Simulation summary

- TiNbN2 [P-6m2]: DFT-PBE computed energy gap 0.00 eV
- AsB2Sb [P-4m2], (001) in-plane biaxial strain of -1.5%: DFT-PBEsol strain-induced change in total energy 5.868 meV per atom, mean in-plane stress σ∥ (positive = tensile) -4.020 GPa
- AuCd-type MoPt, biaxially strained by +2.25% in the (010) plane, cell otherwise fixed: DFT (LDA) N(E) within ~0.2 eV of EF 0.717 states/eV per atom, mean Fermi speed 3.917 10⁵ m/s, strain-induced change in total energy 31.75 meV per atom, mean in-plane stress σ∥ (positive = tensile) 15.67 GPa
- half-Heusler hafnium nickel tin: DFT-PBEsol ΔEf -0.69 eV/atom